First-principles data

greenockite (cadmium sulfide), Bi<sub>S</sub> center | HSE06 hybrid DFT | distance from the Bi atom to its nearest neighbour, S (charge +3) 2.74 Å | displacement of the Bi atom from the lattice site (charge +3) 2.28 Å | distance from the Bi atom to its nearest neighbour, Cd (charge +1) 2.84 Å | displacement of the Bi atom from the lattice site (charge +1) 0.08 Å | distance from the Bi atom to its nearest neighbour, Cd (charge 0) 2.77 Å | displacement of the Bi atom from the lattice site (charge 0) 0.07 Å